Relaxed structures from a DFT study of the recoil ejection of F from the surface of Si(110), with one H on each top Si atom, then modified (H replaced by F: 2.4 per nm²)

They can include metastable forms, forms that only their symmetry keeps from distorting, and reference structures, such as a clean host or a free molecule. Many lattices were held, and may come from another functional. Learned potentials proposed many of the starting structures, and made any amorphous part.

A slab (3 F, 21 H and 60 Si atoms), relaxed in r2SCAN with the first 24 atoms held:
84
Lattice="11.531 0 0 0 10.8715 0 0 0 24.2" pbc="T T F"
H 0 0.874 2
H 3.844 0.874 2
H 7.687 0.874 2
H 1.922 3.203 2
H 5.766 3.203 2
H 9.609 3.203 2
H 0 6.309 2
H 3.844 6.309 2
H 7.687 6.309 2
H 1.922 8.639 2
H 5.766 8.639 2
H 9.609 8.639 2
Si 0 0 3.214
Si 3.844 0 3.214
Si 7.687 0 3.214
Si 1.922 4.077 3.214
Si 5.766 4.077 3.214
Si 9.609 4.077 3.214
Si 0 5.436 3.214
Si 3.844 5.436 3.214
Si 7.687 5.436 3.214
Si 1.922 9.513 3.214
Si 5.766 9.513 3.214
Si 9.609 9.513 3.214
Si 0.001 1.36 5.127
Si 3.844 1.36 5.127
Si 7.688 1.36 5.126
Si 1.923 2.719 5.129
Si 5.766 2.718 5.127
Si 9.609 2.718 5.127
Si 0.001 6.794 5.129
Si 3.844 6.794 5.128
Si 7.688 6.795 5.126
Si 1.923 8.153 5.126
Si 5.765 8.153 5.127
Si 9.61 8.153 5.128
Si 0.001 0.002 7.046
Si 3.845 0.003 7.046
Si 5.765 4.076 7.047
Si 9.612 4.076 7.047
Si 0.001 5.437 7.049
Si 3.844 5.437 7.049
Si 7.689 5.431 7.042
Si 1.923 9.518 7.042
Si 5.765 9.512 7.047
Si 9.612 9.512 7.047
Si 7.689 10.866 7.041
Si 1.923 4.077 7.05
Si 0.004 1.36 8.966
Si 3.843 1.36 8.966
Si 7.689 1.356 8.959
Si 1.924 2.724 8.975
Si 5.769 2.718 8.967
Si 9.609 2.718 8.967
Si 0 6.793 8.972
Si 3.847 6.793 8.972
Si 7.689 6.794 8.959
Si 1.924 8.153 8.957
Si 5.768 8.155 8.967
Si 9.61 8.155 8.967
Si 3.852 -0.001 10.884
Si 11.526 0 10.884
Si 1.924 4.093 10.886
Si 5.758 4.078 10.887
Si 9.62 4.077 10.886
Si 0.001 5.433 10.887
Si 3.845 5.433 10.888
Si 7.689 5.407 10.857
Si 1.923 9.539 10.854
Si 5.761 9.511 10.89
Si 9.616 9.511 10.89
Si 7.689 10.844 10.86
H 0.006 0.874 12.093
H 3.841 0.874 12.093
H 1.923 3.215 12.093
H 5.764 3.199 12.091
H 9.614 3.199 12.091
H 3.848 6.309 12.094
H 11.53 6.309 12.093
H 5.764 8.635 12.096
H 9.614 8.635 12.096
F 7.688 0.947 12.164
F 7.689 6.382 12.161
F 1.922 8.572 12.162
